Computed values

the reaction Rh(EtCp)(chd)* + O* → Rh(cyclo[CH2CHCHCHCHCH])(EtCp)* + OH* on Rh(100), chd: 1,3-cyclohexadiene
functional: optB88-vdW//rev-vdW-DF2
remark: the same calculation in rev-vdW-DF2 missed its lab check
activation barrier from the separately adsorbed reactants: 1.49 eV

reaction hfac* + O* → CF3C(O)CC(CF3)O* + OH* on Ir(100), hfac: hexafluoroacetylacetonate
functional: rev-vdW-DF2
remark: this method missed its lab check; the barrier may be too low, as DFT didn't follow the whole path
activation barrier from the separately adsorbed reactants: 0.94 eV

surface reaction Al(CH3)2Cl* + ZrCl4* → Al(CH3)2Cl2* + ZrCl3* on Al-terminated D0_23-ZrAl3(110)
functional: RPBE//rev-vdW-DF2
remark: the saddle is only one stage's, and another may be higher; DFT didn't follow the whole path
activation barrier from the separately adsorbed reactants: 1.04 eV